At the PET-OMat-S (machine-learned potential) level, orthorhombic InCu3SrS4 (Ama2) shows a V/N of 20.5 Å³ per atom.
At the hybrid DFT (HSE06) level, Mg2GeTe4 (I-42m) shows a V/N of 35.2 Å³ per atom.